Computed values

| Formula | Symmetry | Case | Theory | Remark | Electron work function [eV] |
|---|---|---|---|---|---|
| NbCr | Pm-3m | (110) surface, 6.5 Å film | HSE06 | - | 4.36 |
| L12-ordered CrPt3(311) surface | - | 5.8 Å film | r2SCAN | - | 4.99 |
| NdNi2Sb2(100) surface | P4/nmm, No. 129 | 4.4 Å film | PBEsol | - | 4.20 |
| Ni3P | Cmcm | (001) surface, 16.4 Å film | LDA | - | 4.47 |
| Sr8N4O(001) surface | F-43m, No. 216 | 5.4 Å film | HSE06 | - | 2.54 |
| Ni3GeSi2 | P21/m | (001) surface, 7.9 Å film | r2SCAN | - | 4.65 |
| PdNiCu(110) surface | I4mm, No. 107 | 7.5 Å film | PBEsol | - | 5.03 |
| MgLaY | - | (100)-oriented film, about 8 Å thick, with In for the outermost Mg | rVV10 | - | 3.55 |
| Co4NiCu(11-20) surface | P3m1, No. 156 | 6.1 Å film | PBEsol | - | 4.57 |
| Hf2N(10-10) surface | P-3m1, No. 164 | 16.7 Å film | PBEsol | - | 3.48 |
| YCo2AlC(100) surface | Cmcm, No. 63 | 7.6 Å film | HSE12s | - | 4.12 |
| YAlC(110) surface | Cmcm, No. 63 | 9.7 Å film | PBEsol | - | 3.27 |
| In2Au2Sn(10-10) surface | P-3m1, No. 164 | 11.9 Å film | vdW-DF3-opt2 | - | 4.37 |
| NiCu3Al3(11-20) surface | R3m, No. 160 | 4.0 Å film | LDA | - | 4.61 |
| YAg8(101) surface | I4/mmm, No. 139 | 7.6 Å film | r²SCAN+SOC | - | 3.97 |
| BaLa3(110) surface | P4/mmm, No. 123 | 7.9 Å film | r²SCAN+SOC | - | 2.53 |
| Zr2TiC2(010) surface | C2/m, No. 12 | 7.0 Å film | HSE06 | - | 3.65 |
| WRuNiSi3(11-20) surface | R3m, No. 160 | 3.9 Å film | r²SCAN+rVV10 | - | 4.83 |
| VSb3Se8 | R-3m, No. 166 | two-dimensional structure, 1 layer | HSE06+D3(BJ) | doubtful | 5.56 |
| Ag6Cu(11-20) surface | R-3m, No. 166 | 5.7 Å film | HSE06 | - | 4.03 |
| Pt2AuZn6(010) surface | C2/m, No. 12 | 7.6 Å film | PBEsol | - | 4.57 |
| Y4Ga2N | I4/mmm | (001) surface, 22.3 Å film | LDA | - | 3.00 |
| Y4PdZn2Al | - | (10-10) film, about 7 Å thick ({211} on the underlying cubic axes) | SG4 | - | 3.16 |
| Ag2Cu7(110) surface | Immm, No. 71 | 8.4 Å film | r2SCAN | - | 4.63 |
| PtIn5 | I4/mcm | (100) surface, 10.5 Å film | BEEF-vdW | - | 4.20 |
| Ir2CoGe4 | - | (110)-oriented film, about 10 Å thick (on the ordered crystal's own axes), with Si for the outermost Ge | r2SCAN | - | 4.88 |
| AuCuSn3(110) surface | P-1, No. 2 | 7.6 Å film | HSE06 | - | 4.17 |
| Fe3Al(100) surface | I4/mmm, No. 139 | 10.0 Å film | HSE06 | doubtful: the run may have ended in a false, metastable or unconverged electronic or spin state | 4.66 |
| Nb4GeSe8 | C2/m, No. 12 | two-dimensional structure, 1 layer | r²SCAN+rVV10 | - | 5.67 |
| Sc4Ru3Ga(10-10) surface | R-3m, No. 166 | 6.5 Å film | HSE06 | - | 3.50 |
| Ca2Ni | Cmcm | (001) surface, 9.9 Å film | HSE06 | - | 2.70 |
| Ag5Cu2 | R-3m | (11-20) surface, 7.0 Å film | AM05 | - | 4.08 |